Computed values

optB88-vdW//rev-vdW-DF2 run on decomposition of adsorbed CH3CH to adsorbed CH3 and adsorbed CH on the Rh(100) surface (remark: the same calculation in rev-vdW-DF2 missed its lab check) finished: intrinsic activation energy of the surface step, from the adsorbed reactant = 0.96 eV
r2SCAN+rVV10//rev-vdW-DF2 run on Ni(NO)/NiAl(100) (Al-terminated) (remark: the same calculation in rev-vdW-DF2 missed its lab check; some starts fell apart, so it may be short-lived) finished: E_form using solid Ni and NH3, H2O and H2 gases as references = 1.70 eV
ωB97M-V/SMD//B3LYP-D4 run on NH3-promoted Si–N hydrolysis of the silicon nitride model cluster Si(NHSiH3)2(NH2)-NHSiH3 in water, explicit solvation by 3 further H2O, 1 mol dm⁻³ etchant, by an associative mechanism (remark: this method missed its lab check) finished: relative free energy ΔG of the adduct INT3 at 25 °C with the separated reactants as reference = 60.5 kJ mol⁻¹, ΔG of adduct intermediate IM4 with respect to the separate reactants at 25 °C = 45.3 kJ mol⁻¹, free-energy difference at 25 °C (fifth transition state, with Si–N cleavage, minus separated reactants) = 46.6 kJ mol⁻¹, Gibbs energy ΔG of the post-reactive complex relative to the reactants at infinite separation (25 °C) = -18.5 kJ mol⁻¹
r2SCAN on r2SCAN+rVV10 geometries run on a-HfO2 with F coverage of 6.7 nm⁻², C atom (bonded to 3 H and Si; one of 6 alike) of intact adsorbed SiMe3(NHSiMe3), at a coverage of 0.84/nm² (remark: one small patch, and a learned potential made the glass; the surface is metastable, as it has a lower form) finished: Bader effective charge of carbon in the ground state = -0.71 e, Bader charge on C in the core-hole state, including the charge of the hole = -1.38 e, Bader electron gain ΔN of the adsorbate in response to core ionization (overestimates the transferred charge) = 0.08, initial-state C 1s CLS range over like atoms (max − min) = 0.70 eV
r2SCAN with HSE06 band edges run on rhombohedral AlF3, Br on the F site (remark: the carriers may be the host's own; a charge may not be stable) finished: maximum stable charge state, q_max = 3 e
r²SCAN run on 4H-SiC, complex of O at an interstitial site and Be on the Si site, 4H polytype, charge -1, Cs symmetry, local vibrational mode: the 3rd highest of 4, in a phonon gap finished: mode KE fraction on one C (1.82 Å from defect Be) = 0.25, mode KE fraction on one C (1.81 Å from defect Be) = 0.22, proportion of the vibrational mode's kinetic energy localised on the beryllium of the defect = 0.08, mode KE fraction on one Si (1.67 Å from defect O) = 0.04, proportion of the vibrational mode's kinetic energy localised on the oxygen of the defect = 0.04, mode KE fraction on one C (1.93 Å from defect Be) = 0.03
ωB97M-V/SMD//B3LYP-D4 with 12 explicit outer waters run on aqueous complexation reaction [TiO(H3PO4)(H2O)4]2+ + H3PO4 = [Ti(H2PO4)(H3PO4)(OH)(H2O)3]2+ + H2O, ligand, in any protonation state: phosphate (remark: not checked against measurements, and ωB97M-V/SMD's mean absolute error on binding constants is 2.5 log units) finished: log10(Keq) at T = 25 °C = 1.1, standard Gibbs free energy of reaction at 25 °C = -6.1 kJ mol⁻¹
optB88-vdW//rev-vdW-DF2 run on *MoO2F2 → *MoO2F + *F on CO*-precovered Mo(110), 10.7 CO* nm⁻², supercell area of 1.12 nm² (remark: the same calculation in rev-vdW-DF2 missed its lab check on clean surfaces' barriers; the barrier may be too high, as the path starts above the reactants' lowest state; the layer rearranges into a higher form than its reference, and a lower one may exist) finished: intrinsic activation energy of the surface step, from the adsorbed reactant = 1.36 eV, ΔΔE_TS (covered − clean, each vs. gas phase) = 2.81 eV
LAK on r2SCAN geometries run on amorphous ternary oxide containing indium and gallium in a mole ratio of 1 to 5, O atom (bonded to 3 Ga; 3.36 Å from the defect) at an O vacancy holding one H (charge -1; as H on metal; the missing O was bonded to 1 In and 2 Ga; nearest metals In at 1.9 Å, Ga at 2.0 Å, Ga at 2.8 Å, Ga at 3.5 Å and Ga at 3.6 Å) (remark: such values missed their lab check; a learned potential made the glass; it may ionize in a larger cell; metals trap two of the electrons, and in HSE06 such forms are almost never as stable as charge +1) finished: electric quadrupole coupling constant C_Q of the O-17 nucleus = 4.61 MHz
r2SCAN ΔSCF on HSE06 geometries run on pseudomorphic Al0.25Ga0.75N on GaN(0001), Ga atom (bonded to 3 N at 1.97 to 2.08 Å and 1 Ga at 2.67 Å; 1.8 Å from the defect's centre; 3.5 Å into the GaN from the interface at the Ga face (0001) of GaN) at an N vacancy (charge -1; 4.2 Å into the GaN from the interface at the Ga face (0001) of GaN) in a stack (remark: atoms' shifts narrowly missed their lab check; one small model of the interface; the alloy is an ordered stand-in) finished: ΔBE (Ga 2p, same atom, with defect minus without) = -0.85 eV
ωB97X-D3(BJ) run on intermediate formed when MoO2I2 undergoes gas-phase ligand exchange with TiCl4 to yield MoO2ClI and TiCl3I, spin multiplicity 1, containing both the breaking and the forming bonds finished: entropy with respect to the infinitely separated reactants (298 K, 1 bar) = -160.8 J/(mol K), Hirshfeld charge of the first reactant fragment = 0.09 e
PBEsol ΔSCF on r2SCAN geometries run on zincblende GaAs (F-43m, No. 216), complex of Sn on the Ga site and Be on the Ga site, charge 0, atom: Sn with 4 As at 2.60 to 2.61 Å, part of the defect (remark: such values missed their lab check, which had only other elements; one k-point can split like atoms by about 0.3 eV) finished: Sn 3d BE shift referenced to the tin-on-gallium defect with charge +1 = -0.25 eV